Computed values

- Na2ScNpTe4 (P2/m): r2SCAN+rVV10 electron effective mass along the b axis 0.46 m_0, effective mass of conduction electrons along a direction inclined 9° to the reciprocal lattice vector a* 0.72 m_0, m$_e$* at 9° from c 1.2 m_0
- Ho$_3$ONSe$_2$ (C2/m, No. 12): r²SCAN electron effective mass along the b axis 0.39 m_0, m$_e$* (21° from [10$\bar{1}$]) 3.4 m_0, m$_e$* (5° from [101]) 5.3 m_0
- RbH$_2$ICl$_8$ (P$\bar{1}$, No. 2): r2SCAN+rVV10 m$_e$* (4° from [1$\bar{1}$0]) 1.9 m_0, m$_e$* (15° from [110]) 6.3 m_0, m$_e$* at 6° from c 12 m_0
- TlAlPo2 (I4/mcm): r2SCAN+rVV10 in-plane (ab) electron effective mass 0.29 m_0, conduction-band effective mass along c 0.44 m_0
- BiZn2SbO6 (R3): r²SCAN in-plane (ab) electron effective mass 0.37 m_0, conduction-band effective mass along c 0.53 m_0
- RaPtO$_3$ (P6$_3$mc, No. 186): r²SCAN in-plane (ab) electron effective mass 2.8 m_0, conduction-band effective mass along c 0.87 m_0
- LaMg$_2$ZnP$_3$ (P6$_3$/mmc, No. 194): r²SCAN in-plane (ab) electron effective mass 0.39 m_0, conduction-band effective mass along c 1.5 m_0
- HgFeCl$_{14}$ (C2, No. 5): r2SCAN+rVV10 a-axis electron effective mass 12 m_0, electron effective mass along the b axis 13 m_0
- double perovskite Sr$_2$YbRuO$_6$: r²SCAN a-axis electron effective mass 13 m_0, electron effective mass along the b axis 15 m_0
- trigonal antimony(III) iodide: r2SCAN+rVV10 in-plane (ab) electron effective mass 0.90 m_0, conduction-band effective mass along c 1.3 m_0
- In2PrCl5 (Pnma): r2SCAN+rVV10 electron effective mass along the b axis 0.70 m_0, a-axis electron effective mass 0.80 m_0, conduction-band effective mass along c 1.5 m_0
- Rb2PbGeCl6 (P1): r2SCAN+rVV10 electron effective mass along [1$\bar{1}$$\bar{1}$] 0.11 m_0, m$_e$* (11° from [1$\bar{1}$1]) 1.4 m_0, m$_e$* (13° from [11$\bar{1}$]) 1.4 m_0